First-principles data

Q: What does DFT (r2SCAN) give for rhombohedral titanium trifluoride?
A: The spin moment of Ti is 0.71 μB.

Q: What does RPBE give for Ti$_2$Ga (P6$_3$/mmc)?
A: The spin moment of Ti is 0.00 μB.

Q: What does OFR2 give for B2 TiNi (Pm-3m)?
A: The spin moment of Ti is 0.00 μB and the spin moment of Ni is 0.00 μB.

Q: What does HSE06+D3 give for β-Ti3Au (Pm-3n)?
A: The spin moment of Ti is 0.46 μB.